First-principles data

Crystal & Symmetry & Functional & Remark & Mixing enthalpy with respect to P-62m HfRuB and P-62m HfCoB [meV atom⁻¹] \\
\hline
Hf3CoRu2B3 & Amm2 & r2SCAN meta-GGA & doubtful: it includes the strain energy of another functional's geometry & 8.264 \\